Simulation summary

ZnO, vacancy-Ag pair (V_O–Ag_Zn), charge +2, spin 1/2, about Cs symmetry, nucleus: Ag with 3 O at 2.04 to 2.13 Å, part of the defect and with the most spin
functional: PBEsol on HSE06 geometries
net spin on the atom (in its Voronoi cell): 0.307 electrons

amorphous oxide with a metal composition of In:Ga:Zn = 10:1:1, O atom (bonded to 2 In and 1 Ga; 3.09 Å from the defect) at an O vacancy holding one H (charge -1; as H on metal; the missing O was bonded to 3 In and 1 Ga; nearest metals In at 1.8 Å, Ga at 1.9 Å, In at 2.4 Å, In at 2.8 Å and In at 3.4 Å)
functional: LAK on r2SCAN geometries
remark: such values missed their lab check; a learned potential made the glass; it may ionize in a larger cell; metals trap two of the electrons, and in HSE06 such forms are almost never as stable as charge +1
quadrupole coupling C_Q of ¹⁷O: 3.04 MHz

MgCp2 adsorbed on 4H-SiC(0001), with one H on each top Si atom, coverage 1.02 per nm², intact
functional: r2SCAN+rVV10
remark: not checked against measurements
adsorption energy (negative if bound): -0.37 eV

Y diffusion in bulk hcp Ru
functional: RPBE
remark: the same calculation in r2SCAN missed its lab check
migration barrier of the pair of substitutional Y and a vacancy on Ru sites: 2.15 eV

RuAl(110)/Pca2_1-Hf0.5Zr0.5O2(001)/RuAl(110) heterostructure under short-circuit boundary conditions, 8 cation planes thick, ordered alloy, CsCl-type RuAl strained to fit the film, abrupt single-domain model, polarization counted from cubic fluorite, with 1/2 F added for each outermost cation at its top interface, polarized toward the top interface, at the interface that the polarization points away from
functional: r2SCAN+rVV10
remark: not checked against measurements
areal density of contacts from the film's O to the electrode's Al: 7.6 per nm²
shortest length of contacts from the film's O to the electrode's Al: 1.82 Å
mean length of contacts from the film's O to the electrode's Al: 1.86 Å
areal density of contacts from the film's O to the electrode's Ru: 11.4 per nm²
shortest length of contacts from the film's O to the electrode's Ru: 2.14 Å
mean length of contacts from the film's O to the electrode's Ru: 2.22 Å

Ti/Rh(111) (single adatom, 1.5% biaxial compression)
functional: r2SCAN+rVV10
remark: not checked against measurements; the slab's magnetism may be an artefact
hopping diffusion barrier in the easiest direction: 0.295 eV

gaseous NbCl5(SMe2), name: pentachloro(dimethyl sulfide)niobium
functional: B2GP-PLYP-D3(BJ)//ωB97X-D3(BJ)
remark: not checked against measurements; DFT may falsely share the charge between the ion's pieces
adiabatic ionization energy (the cation is in loosely held pieces): 8.88 eV

reaction Co(cyclo[C(CHCH3)CHCHCHCH])(EtCp)* → Co(EtCp)* + cyclo[C(CHCH3)CHCHCHCH]* on Co(0001)
functional: optB88-vdW//rev-vdW-DF2
remark: the same calculation in rev-vdW-DF2 missed its lab check; an adsorbate's ring lies on the surface, and has nearly left its metal
activation barrier from the adsorbed reactant: 0.97 eV